Calculated properties

Within GGA-PBEsol, GaIrTiSr (F-43m, No. 216) is found to have a lowest optical-branch frequency at the BZ center (negative for an imaginary mode) of 118.9 cm⁻¹ and a birefringence (n_e − n_o) of 0.000.

Cu2CdSnTe4 (I-42m) (-1.6% uniaxial strain along [001]) was studied in r²SCAN, where its lowest optical-branch frequency at the BZ center (negative for an imaginary mode) equals 43.41 cm⁻¹.

Within HLE16, Cs2KInBr4 (P2/m) is found to have a calculated E_g of 4.48 eV.

Within HSE, Al2MgO4 spinel (Fd-3m, No. 227) (-4.5% uniaxial strain along [111]) is found to have a calculated minimum direct energy gap of 7.132 eV.